First-principles data

Ru(C5H5)2 in solid form, molecular crystal, space group Pnma, Z = 4 by r2SCAN-D4//rev-vdW-DF2 (remark: the same calculation in rev-vdW-DF2 missed its lab check on differences between like compounds; melting and decomposition are ignored; this method overstates metal-organics' vapor pressures, on average over tenfold) => log10 of the vapor pressure in Pa (25 °C) 0.8, log10 of the vapor pressure in Pa (75 °C) 2.8, log10 of the vapor pressure in Pa (125 °C) 4.2, sublimation temperature at a vapor pressure of 1 Torr 329 K
monoclinic ZrO2 [P21/c], As on Zr's site, charge +1, atom: Zr with 7 O at 2.04 to 2.32 Å, 3.9 Å from the defect by r2SCAN ΔSCF (remark: such values missed their lab check, which had only other elements) => core-level Zr 3d binding-energy shift (relative to the perfect crystal) 0.44 eV, initial-state part of the Zr 3d shift (relative to the perfect crystal) 0.47 eV, final-state (screening) part of the Zr 3d shift (relative to the perfect crystal) -0.03 eV
pristine Ru(0001), reaction Hf(NEtMe)4 → C12H31HfN4* + H* (by C-H scission; Hf(NEtMe)4 = tetrakis(ethylmethylamido)hafnium) at a full inhibitor layer of butanal (bound by butanal → C4H7O* + ½ H2; 3.8 per nm²), less one molecule per cell,, surface cell area 1.57 nm², p = 10 Pa by transition-state theory on optB88-vdW//r2SCAN+rVV10 (remark: not checked against measurements; the inhibitors move aside, over an unknown barrier; with estimated vibrations) => Arrhenius activation energy of the reaction from the adsorbed state (250 °C) 0.59 eV, log10 of the rate constant of the reaction from the adsorbed state in s⁻¹ (250 °C) 4.1, log10 of the reverse rate constant in s⁻¹ (250 °C) 4.1, log10 of the reaction probability per collision (250 °C) -4.3
methylated silica glass (SiCOH) with equal numbers of methyl groups and Si atoms (simulation cell Si22C22O33H66), reaction Si-CH3 + HF → Si-F + CH4 of one molecule with one Si-CH3 bond, one representative 1.84 Å Si–C bond, first shell of attacked Si: 3 O + 1 C, of leaving C: 3 H + 1 Si at 110°, 111° and 112° from the bond, values at the reaction saddle point by r2SCAN+rVV10 (remark: the glass is a bond-switching model) => Bader charge of the attacked Si 3.21 e, Bader charge of the leaving C -0.69 e, Bader charge of the molecule's F -0.80 e, Bader charge of the transferred H 0.46 e
(0001) face of α-quartz (SiO2) carrying 9.7 geminal silanol groups per square nanometre, ordered monolayer of the aminosilane C12H29NSi (O-H* + R-SiMe2(NMe2) → O-SiMe2R* + HNMe2, R = octyl), 2.44 molecules per square nanometre, with 2 in the computational cell by rev-vdW-DF2 (remark: this kind of calculation missed its lab check; such tilts were far too large) => mean tilt of the tails from the surface normal 61.5 degrees
WC [#187], randomly placed W vacancies, 11.8 defects per 100 lattice sites, i.e. 24% of the W sublattice by GGA-PBEsol (remark: some light atoms bonded to each other; not fully relaxed) => density of states at the Fermi level 0.32 states/(eV atom)
reaction RuCp2(g) + [AlH(CH3)2]3(g) → RuAl(s) + 2 Al(CH3)3(g) + 2 CpH(g) + 1/2 H2(g) by CCSD(T) with measured sublimation enthalpies and rev-vdW-DF2's formation energy of the solid => reaction enthalpy at 298 K 0.46 eV
an isolated pair of neutral Sr and Bi atoms, lowest electronic state found, relative to the separate atoms by scalar-relativistic PBE0 (remark: not checked against measurements) => interaction energy (0.8 Å apart) 736.9 eV, interaction energy (0.9 Å apart) 459.2 eV, interaction energy (1 Å apart) 295.6 eV